DFT results

## MnOTe [Imm2], -1% biaxial strain in the (001) plane
PBEsol results
net magnetic moment: 0.00 μB per atom

## HfVFe4 [No. 194]
PBE results
net magnetic moment: 0.81 μB per atom

## La2FeAlO6 [No. 123], under 3 GPa pressure
RPBE+U results
net magnetic moment: 0.50 μB per atom

## rock salt chromium nitride
PBEsol+SOC results
remark: not the ground state
net magnetic moment: 0.93 μB per atom

## Mn2PtNi5 [P4/mmm]
r2SCAN results
net magnetic moment: 1.37 μB per atom

## Mn3NiCu2Al6 [P2/m], at 4.5 GPa
PBE results
net magnetic moment: 0.50 μB per atom

## CoZnTe2 [P-4m2], +1.5% biaxial strain in the (001) plane
BLYP results
net magnetic moment: 0.00 μB per atom

## TiTaO4 [No. 119], ε_[100] = +1.5%, uniaxial
PBE results
net magnetic moment: 0.13 μB per atom

## potassium manganese fluoride [No. 123]
optB88-vdW results
net magnetic moment: 0.00 μB per atom

## Lu3V2MnGe6 [Cmmm]
PBE results
net magnetic moment: 0.00 μB per atom

## KFeVO4 [No. 63]
PBE+U results
net magnetic moment: 0.00 μB per atom

## Co2Ni3Cu2 [No. 8], ε_[001] = -0.8%, uniaxial
PBEsol results
net magnetic moment: 0.68 μB per atom

## Sr3ScNiO6 [No. 167]
PBE+U results
net magnetic moment: 0.09 μB per atom

## Cr4ZrVC4 [No. 12]
r2SCAN results
net magnetic moment: 0.50 μB per atom

## ZrTi2CrC4 [No. 12]
LDA results
net magnetic moment: 0.09 μB per atom

## spinel cobalt rhodite, +2% biaxial strain in (001), no Poisson relaxation
r2SCAN results
net magnetic moment: 0.00 μB per atom